Simulation summary

Calculations on BaCd3O4 (Cmmm, #65) with r2SCAN yield a formation energy of -1.44 eV per atom.

With r2SCAN, we obtain for beta-MoNi4 (-1% biaxial strain in the (110) plane) a density of states within about 0.2 eV of the Fermi level of 0.952 states/eV per atom, an energy relative to the unstrained cell of 2.665 meV/atom and a mean in-plane stress, positive in tension of -3.683 GPa.